DFT results

r2SCAN meta-GGA predicts that Mg at the Σ3 (112)[1-10] symmetric tilt grain boundary in fcc Rh (most stable site, one solute atom per 0.71 nm²) has a solute-to-nearest-Rh distance for the Mg solute of 2.64 angstrom, an atoms-in-molecules (AIM) charge of the Mg solute atom of 1.61 e and a Voronoi volume VV of solute Mg of 15.7 Å^3.